DFT results

| compound | system | theory | remark | core-level Al 2p3/2 binding energy (from the vacuum level of the adsorbate-free surface, calibrated to one measured line) [eV] |
|---|---|---|---|---|
| (101)-oriented α-cristobalite SiO2 with a single-silanol surface concentration of 4.9 × 10¹⁴ cm⁻² | Al atom (in AlCl; bonded to Cl, and to 3 O of the surface) of the adsorbed product of the step O-H* + O-AlCl2* → (O)2AlCl* + HCl (earlier: AlCl3 monomer binds at O-H and loses Cl as HCl), at a coverage of 0.61/nm² | r2SCAN ΔSCF on r2SCAN+rVV10 geometries | its lab check passed, but had no case like this; its calibration, in a metal, may not carry over; the product may have lower forms | 80.85 |
| Si(100)-(2×1), with one F on each dimer atom | Al atom (in C4H10Al; bonded to 2 C, and to 2 F of the surface) of reacted AlEt3 (split into C4H10AlF (with F from the slab, on F) and C2H5 (on Si)), coverage 0.85 per nm² | HSE06 ΔSCF on r2SCAN+rVV10 geometries | its lab check passed, but had no case like this; its calibration, in a metal, may not carry over; other products may be lower | 79.49 |